{"compound": "rutile SnO2", "space_group": "P42/mnm", "system": "Ta on Sn's site next to a vacancy of Sn, charge -3, atom: Ta with 6 O at 1.83 to 2.15 Å, part of the defect", "method": "PBEsol ΔSCF on r2SCAN geometries", "remark": "such values missed their lab check, which had only other elements; the frozen core may make Ta's shifts 10 to 20% too large", "Ta 4f BE shift referenced to the tantalum-on-tin defect with charge +1 [eV]": -2.11}
{"compound": "TiN(001)/a-Ta2O5/TiN(001) MIM structure with 5.2 added oxygen atoms per nm²", "system": "Ta atom (bonded to 6 O at 1.86 to 2.22 Å; 3.5 Å into the amorphous Ta2O5 from the electrode's outer plane) in a stack", "method": "PBEsol ΔSCF on r2SCAN geometries", "remark": "atoms' shifts narrowly missed their lab check; one small model of the interface; the shift's zero is unsure by a few tenths of an eV", "EB − ⟨EB⟩ for Ta 4f (average taken in amorphous Ta2O5, 3–5.5 Å from the metal) [eV]": -0.38, "Ta 4f BE shift excluding final-state screening, referenced to the mean line of the amorphous Ta2O5 region 3 to 5.5 Å from the metal [eV]": -0.38, "screening contribution to the Ta 4f binding energy shift relative to the average at 3–5.5 Å from the metal in amorphous Ta2O5 [eV]": 0.00}
{"compound": "4H-SiC", "space_group": "P63mc, no. 186", "system": "Ta interstitial (Ta_i), 4H polytype, charge +3, atom: Ta with 6 C at 1.93 to 2.64 Å and 5 Si at 2.27 to 2.50 Å, part of the defect", "method": "HSE06 ΔSCF on r2SCAN geometries", "remark": "such values missed their lab check, which had only other elements; the frozen core may make Ta's shifts 10 to 20% too large", "Ta 4f BE shift referenced to the tantalum-on-silicon defect with charge +1 [eV]": -0.54}